LaZnSi (space group P-6m2); r²SCAN; lattice constant a: 4.209 Å; lattice constant c: 4.424 Å
tetragonal ordered In0.8Al0.2Sb (space group I-4m2); r²SCAN; lattice constant a: 4.589 Å; lattice constant c: 32.26 Å
rhombohedral KAg2AlF6 (space group R-3), potassium-site cesium, substituted fraction x = 1/4; PBEsol; lattice constant a: 6.002 Å; lattice constant c: 14.20 Å; mean distance from the doped site to its 6 nearest neighbours: 2.822 Å; change in volume per atom: 2.681 %
orthorhombic Rb2Zn3S4 (space group Ibam); HSE06; lattice constant a: 5.803 Å; lattice constant b: 11.16 Å; lattice constant c: 13.66 Å
orthorhombic CsCuS (space group Cmcm); r²SCAN; lattice constant a: 5.347 Å; lattice constant b: 14.92 Å; lattice constant c: 5.080 Å
hexagonal Zr5Pb3Sn (space group P63/mcm), tin-site aluminum, substituted fraction x = 1/4; r²SCAN; lattice constant a: 8.901 Å; lattice constant c: 6.004 Å; mean distance from the doped site to its 8 nearest neighbours: 2.855 Å; change in volume per atom: -0.854 %
TaNbSn (space group I4mm); r²SCAN; lattice constant a: 3.546 Å; lattice constant c: 9.091 Å
Sc2InAlC (space group P4/mmm), Ga substituting for In, 1 in 6; r²SCAN; lattice constant a: 4.596 Å; lattice constant c: 3.987 Å; mean distance from the doped site to its 12 nearest neighbours: 3.077 Å; change in volume per atom: -0.975 %
Sc5Zr3N8 (space group R-3m), C substituting for N (next to 3 Sc and 3 Zr), 1 in 16; r²SCAN; lattice constant a: 6.434 Å; lattice constant c: 15.74 Å; mean distance from the doped site to its 6 nearest neighbours: 2.270 Å; change in volume per atom: 0.705 %
tetragonal V4Co5Sb5 (space group I-4), vanadium-site molybdenum, substituted fraction x = 1/8; r²SCAN; lattice constant a: 9.045 Å; lattice constant c: 5.759 Å; mean distance from the doped site to its 4 nearest neighbours: 2.436 Å; change in volume per atom: 0.639 %
3C-aluminium nitride, aluminum-site cobalt, 3.7% Co-doped; r²SCAN; lattice constant a: 4.374 Å; mean distance from the doped site to its 4 nearest neighbours: 1.941 Å; change in volume per atom: 0.264 %
monoclinic TiNbCN (space group C2/m), titanium-site tungsten (next to 5 C and 1 N), substituted fraction x = 1/12; r²SCAN; lattice constant a: 9.776 Å; lattice constant b: 4.368 Å; lattice constant c: 8.761 Å; mean distance from the doped site to its 6 nearest neighbours: 2.192 Å; change in volume per atom: 0.088 %
monoclinic Cd2ZnS3 (space group Cm), sulfur-site arsenic (site 5 of 6), substituted fraction x = 1/18; r²SCAN; lattice constant a: 15.08 Å; lattice constant b: 4.055 Å; lattice constant c: 9.566 Å; mean distance from the doped site to its 4 nearest neighbours: 2.510 Å; change in volume per atom: 0.828 %
K2Mg3SiP4 (space group C2), Ag substituting for Mg (site 1 of 3), 1 in 9; r²SCAN; lattice constant a: 5.825 Å; lattice constant b: 13.88 Å; lattice constant c: 5.978 Å; mean distance from the doped site to its 4 nearest neighbours: 2.559 Å; change in volume per atom: -0.404 %
monoclinic ordered SnS0.5Se0.5Te (space group C2/m); r²SCAN; lattice constant a: 13.74 Å; lattice constant b: 7.692 Å; lattice constant c: 8.351 Å
Hf2Ti2CN3 (space group R3m); r²SCAN; lattice constant a: 3.130 Å; lattice constant c: 30.42 Å
Ga3AlP2Sb2 (space group Pmm2); r²SCAN; lattice constant a: 4.097 Å; lattice constant b: 4.097 Å; lattice constant c: 11.63 Å
YZnSbO (space group P4/nmm); r²SCAN; lattice constant a: 4.070 Å; lattice constant c: 9.434 Å
TaVO5 (space group Pnma), Nb substituting for Ta, 1 in 4; r²SCAN; lattice constant a: 11.91 Å; lattice constant b: 5.560 Å; lattice constant c: 6.985 Å; mean distance from the doped site to its 6 nearest neighbours: 1.977 Å; change in volume per atom: -0.004 %
tetragonal Al2MoO6 (space group P42/mnm); r²SCAN; lattice constant a: 4.485 Å; lattice constant c: 8.575 Å
tetragonal VNbO4 (space group I-4m2), oxygen-site sulfur (next to 1 Nb and 2 V), substituted fraction x = 1/20; r²SCAN; lattice constant a: 3.912 Å; lattice constant c: 9.791 Å; mean distance from the doped site to its 3 nearest neighbours: 2.317 Å; change in volume per atom: 2.925 %
LaIr2Zn2B (space group P4/mmm), Sr substituting for La, 1 in 4; r²SCAN; lattice constant a: 4.145 Å; lattice constant c: 5.740 Å; mean distance from the doped site to its 18 nearest neighbours: 3.312 Å; change in volume per atom: 0.036 %
trigonal BaGaBi (space group P3m1); r²SCAN; lattice constant a: 4.696 Å; lattice constant c: 5.347 Å; density: 6.766 g/cm³; mean distance to the nearest neighbour: 3.052 Å; mean distance from Ga to its 6 nearest neighbours: 3.114 Å
TiSnPt2Se8 (space group P-1), Sb substituting for Pt, 1 in 4; r2SCAN+rVV10; lattice constant a: 3.722 Å; lattice constant b: 6.540 Å; lattice constant c: 12.02 Å; mean distance from the doped site to its 6 nearest neighbours: 2.686 Å; change in volume per atom: 2.524 %
1T-platinum disulphide, platinum-site palladium, substituted fraction x = 1/9; r2SCAN+D3(BJ); lattice constant a: 3.550 Å; lattice constant c: 5.070 Å; mean distance from the doped site to its 6 nearest neighbours: 2.393 Å; change in volume per atom: -0.362 %
tetragonal Cs2CaCl2I2 (space group I4/mmm), iodine-site selenium, substituted fraction x = 1/10; r²SCAN; lattice constant a: 5.479 Å; lattice constant c: 19.09 Å; mean distance from the doped site to its nearest neighbour: 2.942 Å; change in volume per atom: -0.573 %
trigonal In2Al4As3Sb3 (space group P3m1); r²SCAN; lattice constant a: 4.284 Å; lattice constant c: 21.07 Å
wolframite indium orthoniobate, indium-site silicon, substituted fraction x = 1/4; r²SCAN; lattice constant a: 4.722 Å; lattice constant b: 5.663 Å; lattice constant c: 5.117 Å; mean distance from the doped site to its 6 nearest neighbours: 1.858 Å; change in volume per atom: -5.715 %
W2MoAl (space group P42/mmc); r²SCAN; lattice constant a: 4.987 Å; lattice constant c: 4.918 Å
PtV2Te6, Cl substituting for Te (next to 1 Pt and 2 V) in a sheet, 1 in 18; r²SCAN; lattice constant a: 3.747 Å; lattice constant b: 19.64 Å; height between the outermost atoms: 3.737 Å; mean distance from the doped site to its 3 nearest neighbours: 2.580 Å; change in area per atom: 0.093 %
tetragonal Ca2YAg (space group P4mm); r²SCAN; lattice constant a: 3.689 Å; lattice constant c: 9.519 Å
orthorhombic LaCuO3 (space group Ama2), lanthanum-site neodymium, substituted fraction x = 1/6; PBEsol; lattice constant a: 5.388 Å; lattice constant b: 12.60 Å; lattice constant c: 3.948 Å; mean distance from the doped site to its 8 nearest neighbours: 2.389 Å; change in volume per atom: -1.673 %